DFT results

| crystal | symmetry | method | inverse screening length [Å⁻¹] |
|---|---|---|---|
| Ga₂MgTe₄ | No. 166 | a fit to the RPA's screening (on r2SCAN's bands) | 1.17 |
| KO₆RbTa₂ | No. 160 | a fit to the RPA's screening (on r2SCAN's bands) | 1.41 |
| TlAgI2 | I4/mcm | a fit to the RPA's screening (on r2SCAN's bands) | 1.20 |
| Be₂Se₃Zn | No. 160 | a fit to the RPA's screening (on r2SCAN's bands) | 1.26 |